lithium silicofluoride (P321, trigonal) by DFT (PBEsol) => calculated smallest direct gap 8.310 eV
BaZrPb2O6 (P4mm, tetragonal) by DFT (PBEsol) => volume 15.1 Å³ per atom
La4Pt3Zn (Pmm2, orthorhombic) by DFT (r2SCAN) => volume 25.8 Å³ per atom
GaAl4As5 (I-4m2, tetragonal) by DFT (PBEsol) => lowest optical phonon at the zone centre (negative if imaginary) 63.89 cm⁻¹
La4Cu4As3P (Imm2), at 3 GPa by DFT (PBEsol) => density of states within about 0.4 eV of the Fermi level 0.620 states/eV per atom
Ni3CuAl3 (R3m, rhombohedral) by SevenNet-0 (machine-learned potential) => formation energy -0.15 eV per atom
monoclinic aluminum orthoniobate, uniaxial [010] strain of -0.75% by evGW0@PBEsol => calculated band gap 6.24 eV
FePd7 (Fm-3m, cubic), biaxial ε∥ = +2.25%, (110) plane by hybrid DFT (HSE06) => calculated band gap 0.00 eV
HfSi3C4 (Amm2, orthorhombic) by sX-LDA => mean electron effective mass 0.41 electron masses
MgAgCl3 (P-31m, trigonal) by DFT (r2SCAN) => formation energy -1.51 eV per atom
InGaCrAlO6 (R3), spins up-up-down by PBEsol+U => calculated band gap 2.43 eV
SrHfGe2O6 (F-43m) by r²SCAN+rVV10 => formation energy -2.48 eV per atom
MnFe2Co4Pd2 (P3m1, trigonal) by rVV10 => density of states within about 0.2 eV of the Fermi level 1.314 states/eV per atom, spin polarisation near the Fermi level -34.55 %, largest spin moment on one atom 2.571 μB
Mg2LuAu2Ga2 (R-3m, rhombohedral) by DFT (r2SCAN) => density 9.324 g/cm³, mean distance to the nearest neighbour 2.715 Å, lattice constant a 4.447 Å, lattice constant c 23.62 Å, mean distance from the Lu site to its 14 nearest neighbours 3.104 Å
BaSr3SeTe3 (Amm2, orthorhombic), biaxial ε∥ = -2%, (010) plane by hybrid DFT (HSE06) => lattice constant a 4.620 Å, lattice constant b 13.49 Å, lattice constant c 9.257 Å, density 4.963 g/cm³, mean distance to the nearest neighbour 3.237 Å, shortest distance from Ba to its first shell of neighbours 3.253 Å
CoCu2 (P-3m1, trigonal), biaxial ε∥ = -3%, (0001) plane by DFT (PBEsol) => volume 10.6 Å³ per atom
B4NP2As (Pmm2, orthorhombic) by DFT (LDA) => calculated band gap 0.00 eV
HfTi2Ga4 (Immm, orthorhombic), pressurized to 8 GPa by HISS => calculated band gap 0.00 eV
MgHfN2 (P3m1, trigonal), biaxial ε∥ = -1.5%, (11-20) plane by DFT (PBEsol) => energy relative to the unstrained cell 6.722 meV/atom, mean in-plane stress, positive in tension -5.964 GPa
Fe5Sn4Si (P4/mmm, tetragonal) by DFT (PBEsol) => density 9.427 g/cm³, mean distance to the nearest neighbour 2.590 Å, lattice constant a 2.989 Å, lattice constant c 15.42 Å, mean distance from the Sn site to its first shell of neighbours 2.752 Å
ScTa5 (Cm), at 1 GPa by optPBE-vdW => volume 19.0 Å³ per atom
V12SnAs3 (Fm-3) by DFT (PBEsol) => density of states within about 0.4 eV of the Fermi level 0.936 states/eV per atom
SrLa3Mg4 (P4/mmm, tetragonal) by hybrid DFT (HSE06) => density of states within about 0.4 eV of the Fermi level 0.883 states/eV per atom
MgZrCu4 (F-43m, cubic) by PET-OMAD-S (machine-learned potential) => lowest optical phonon at the zone centre (negative if imaginary) 107.3 cm⁻¹
dibarium trisilicate (P21, monoclinic) by DFT (LDA) => mean electron effective mass 0.45 electron masses
Cu7Si2 (P-3m1, trigonal), pressurized to 6 GPa by DFT (r2SCAN) => lattice constant a 3.992 Å, lattice constant c 7.354 Å, density 8.196 g/cm³, mean distance to the nearest neighbour 2.410 Å, shortest distance from Cu to its first shell of neighbours 2.382 Å, longest distance from Cu to its first shell of neighbours 2.852 Å
Mn5PdCo6 (Cmmm, orthorhombic) by MACE-MPA-0 (machine-learned potential) => bulk modulus 166 GPa
AgAuSn8 (C222, orthorhombic) by DFT (r2SCAN) => volume 25.6 Å³ per atom
WCo3 (P-6m2, hexagonal) by hybrid DFT (HSE06) (remark: doubtful: it relaxed to a cell whose proportions differ from the given one's by over 8%) => density of states within about 0.2 eV of the Fermi level 0.454 states/eV per atom, spin polarisation near the Fermi level -12.43 %, largest spin moment on one atom 2.264 μB
LaAgSeSO8 (P3m1, trigonal), biaxial ε∥ = -1.2%, (0001) plane by DFT (PBEsol) => energy relative to the unstrained cell 1.534 meV/atom, mean in-plane stress, positive in tension -1.204 GPa
MgIrNiGa (F-43m, cubic) by DFT (PBEsol) => lowest optical phonon at the zone centre (negative if imaginary) 152.9 cm⁻¹
La2Fe2CoPtB4 (C222, orthorhombic), uniaxial [001] strain of -1.5% by PET-MAD-S 1.6 (machine-learned potential) => energy relative to the unstrained cell 2.202 meV/atom, uniaxial stress, positive in tension -3.403 GPa